Simulation summary

Formula  Case  Theory  Remark  Al-P bond distance at the defect in the 64-site cell with one k-point [angstrom]
zinc telluride  complex formed by P substituting for Te and Al substituting for Zn, charge state 0, C_3v symmetry  HSE06 at r2SCAN's lattice  the defect has a further local mode, which wasn't calculated; further local modes may be missing  2.337